Formula & System & Functional & Remark & ΔE relative to the polar Pca2_1 film [meV per formula unit] \\
\hline
polar orthorhombic (Pca21) HfO$_2$ & on a (011) polar-phase template at -2% epitaxial strain, each phase in its own minimum-energy orientation & HSE06 on r2SCAN+rVV10 geometries & not checked against measurements & 0.0 \\
antipolar orthorhombic (Pbca) ZrO2 with Y on 6.25% of the cation sites and compensating vacancies on 1.56% of the O sites & clamped to the polar phase's (001) plane at -3% biaxial strain, in its own lowest orientation, one quasi-random Zr30Y2O63 cell & r2SCAN+rVV10 & not checked against measurements & -81.1 \\
charge-compensated Ca-doped tetragonal ZrO$_2$ (P42/nmc) with Ca on 3.12% of cation sites and vacancies on 1.56% of O sites & Zr$_{31}$CaO$_{63}$ SQS supercell, one configuration, matched to the polar phase's (111) plane at -1% biaxial strain, own lowest-energy orientation & HSE06 on r2SCAN+rVV10 geometries & the same calculation in r2SCAN+rVV10 missed its lab check & 13.8 \\
charge-compensated Ba-doped tetragonal ZrO$_2$ (P42/nmc) with Ba on 3.12% of cation sites and vacancies on 1.56% of O sites & Zr$_{31}$BaO$_{63}$ SQS supercell, one configuration, matched to the polar phase's (001) plane at +1% biaxial strain, own lowest-energy orientation & r2SCAN+rVV10 & this method missed its lab check; the tetragonal cell is distorted, and is tetragonal only on average & 30.5 \\
orthorhombic antipolar Hf$_{0.5}$Zr$_{0.5}$O$_2$ (space group No. 61, Pbca) containing calcium on 3.12% of its cation sites and charge-balancing oxygen vacancies on 1.56% of its O sites & Zr$_{16}$Hf$_{15}$CaO$_{63}$ SQS supercell, one configuration, matched to the polar phase's (111) plane at +3% biaxial strain, own lowest-energy orientation & HSE06 on r2SCAN+rVV10 geometries & not checked against measurements & 6.7 \\
Hf$_{0.5}$Zr$_{0.5}$O$_2$:Ce (Pca2₁, Ce on 6.25% of cation sites) & Hf$_{15}$Zr$_{15}$Ce$_2$O$_{64}$ SQS supercell, one configuration, matched to the polar phase's (111) plane at -2% biaxial strain, own lowest-energy orientation & r2SCAN+rVV10 & not checked against measurements & -0.3 \\
polar orthorhombic (Pca21) ZrO2 with Al on 6.25% of the cation sites and compensating vacancies on 1.56% of the O sites & clamped to the polar phase's (001) plane at -2% biaxial strain, in its own lowest orientation, one quasi-random Zr30Al2O63 cell & r²SCAN & not checked against measurements & -16.1 \\
polar orthorhombic (Pca21) Hf$_{0.5}$Zr$_{0.5}$O$_2$ & Hf$_{16}$Zr$_{16}$O$_{64}$ SQS supercell, one configuration, matched to the polar phase's (001) plane at 0% biaxial strain, own lowest-energy orientation & r²SCAN & not checked against measurements & 0.0 \\
HfO$_2$ (Pbcn, SG 60) with silicon at 6.25% of cation sites & Hf$_{30}$Si$_2$O$_{64}$ SQS supercell, one configuration, matched to the polar phase's (001) plane at 0% biaxial strain, own lowest-energy orientation & r²SCAN & not checked against measurements & 50.7 \\
Hf$_{0.5}$Zr$_{0.5}$O$_2$:Ti (Pca2₁, Ti on 6.25% of cation sites) & Hf$_{15}$Zr$_{15}$Ti$_2$O$_{64}$ SQS supercell, one configuration, matched to the polar phase's (111) plane at +1% biaxial strain, own lowest-energy orientation & HSE06 on r2SCAN+rVV10 geometries & not checked against measurements & 0.0 \\
charge-compensated Ca-doped tetragonal HfO$_2$ (P42/nmc) with Ca on 3.12% of cation sites and vacancies on 1.56% of O sites & Hf$_{31}$CaO$_{63}$ SQS supercell, one configuration, matched to the polar phase's (001) plane at -2% biaxial strain, own lowest-energy orientation & r2SCAN+rVV10 & this method missed its lab check & 56.5 \\
polar orthorhombic (Pca21) ZrO$_2$ & on a (001) polar-phase template at 0% epitaxial strain, each phase in its own minimum-energy orientation & r2SCAN+rVV10 & not checked against measurements & 0.0 \\
ZrO$_2$, tetragonal, S.G. P42/nmc, 6.25% of cation sites occupied by Si & Zr$_{30}$Si$_2$O$_{64}$ SQS supercell, one configuration, matched to the polar phase's (001) plane at -3% biaxial strain, own lowest-energy orientation & HSE06 on r2SCAN+rVV10 geometries & the same calculation in r2SCAN+rVV10 missed its lab check; the tetragonal cell is distorted, and is tetragonal only on average & -69.9 \\
orthorhombic antipolar HfO$_2$ (space group No. 61, Pbca) containing strontium on 3.12% of its cation sites and charge-balancing oxygen vacancies on 1.56% of its O sites & Hf$_{31}$SrO$_{63}$ SQS supercell, one configuration, matched to the polar phase's (111) plane at +2% biaxial strain, own lowest-energy orientation & LDA & not checked against measurements & -7.8 \\
La-doped polar orthorhombic Hf$_{0.5}$Zr$_{0.5}$O$_2$ (Pca2₁) with La on 6.25% of cation sites and charge-compensating vacancies on 1.56% of O sites & Hf$_{15}$Zr$_{15}$La$_2$O$_{63}$ SQS supercell, one configuration, matched to the polar phase's (001) plane at -2% biaxial strain, own lowest-energy orientation & r2SCAN+rVV10 & not checked against measurements & -22.8 \\
monoclinic (P21/c) HfO2 with Ce on 6.25% of the cation sites & clamped to the polar phase's (111) plane at +1% biaxial strain, in its own lowest orientation, one quasi-random Hf30Ce2O64 cell & PBEsol & not checked against measurements; the monoclinic phase is strongly distorted & 43.6 \\
orthorhombic antipolar Hf$_{0.5}$Zr$_{0.5}$O$_2$ (space group No. 61, Pbca) containing scandium on 6.25% of its cation sites and charge-balancing oxygen vacancies on 1.56% of its O sites & Hf$_{15}$Zr$_{15}$Sc$_2$O$_{63}$ SQS supercell, one configuration, matched to the polar phase's (111) plane at +3% biaxial strain, own lowest-energy orientation & PBEsol & not checked against measurements & 1.4 \\
Ba-doped polar orthorhombic HfO$_2$ (Pca2₁) with Ba on 3.12% of cation sites and charge-compensating vacancies on 1.56% of O sites & Hf$_{31}$BaO$_{63}$ SQS supercell, one configuration, matched to the polar phase's (001) plane at 0% biaxial strain, own lowest-energy orientation & r2SCAN+rVV10 & not checked against measurements & 0.0 \\
monoclinic (P21/c) ZrO2 with Ge on 6.25% of the cation sites & clamped to the polar phase's (111) plane at -1% biaxial strain, in its own lowest orientation, one quasi-random Zr30Ge2O64 cell & PBEsol & not checked against measurements; the monoclinic phase is strongly distorted & -7.5 \\
Mg-doped polar orthorhombic Hf$_{0.5}$Zr$_{0.5}$O$_2$ (Pca2₁) with Mg on 3.12% of cation sites and charge-compensating vacancies on 1.56% of O sites & Zr$_{16}$Hf$_{15}$MgO$_{63}$ SQS supercell, one configuration, matched to the polar phase's (111) plane at 0% biaxial strain, own lowest-energy orientation & HSE06 on r2SCAN+rVV10 geometries & not checked against measurements & 0.0 \\
O-deficient t-HfO$_2$ (P42/nmc) with 3.12% of O sites vacant and uncompensated & constrained to polar-phase (001) (ε$_{biaxial}$ = 0%), own most stable orientation, Hf$_{32}$O$_{62}$ per cell & LDA & the same calculation in r2SCAN+rVV10 missed its lab check & 71.1 \\
Y-doped polar orthorhombic Hf$_{0.5}$Zr$_{0.5}$O$_2$ (Pca2₁) with Y on 6.25% of cation sites and charge-compensating vacancies on 1.56% of O sites & Hf$_{15}$Zr$_{15}$Y$_2$O$_{63}$ SQS supercell, one configuration, matched to the polar phase's (001) plane at +2% biaxial strain, own lowest-energy orientation & LDA & not checked against measurements & -13.3 \\
antipolar orthorhombic (Pbca) ZrO2 with Sc on 6.25% of the cation sites and compensating vacancies on 1.56% of the O sites & clamped to the polar phase's (111) plane at -2% biaxial strain, in its own lowest orientation, one quasi-random Zr30Sc2O63 cell & PBEsol & not checked against measurements & -12.3 \\
ZrO$_2$, tetragonal, S.G. P42/nmc, 6.25% of cation sites occupied by Ce & Zr$_{30}$Ce$_2$O$_{64}$ SQS supercell, one configuration, matched to the polar phase's (001) plane at -1% biaxial strain, own lowest-energy orientation & r²SCAN & the same calculation in r2SCAN+rVV10 missed its lab check & 19.5 \\